Calculations on an In atom (bonded to 5 O; 3.28 Å from the defect) at interstitial H (charge -1; as H on metal; nearest metals Zn at 1.6 Å, In at 1.9 Å, Zn at 2.6 Å, Ga at 3.0 Å and In at 3.3 Å) in InGaZnO4 in the amorphous state with HSE06 on r2SCAN geometries (remark: such values missed their lab check, which had only other elements; a learned potential made the glass; usually not the lowest form at this charge) yield a quadrupole coupling C_Q of ¹¹⁵In of 289 MHz.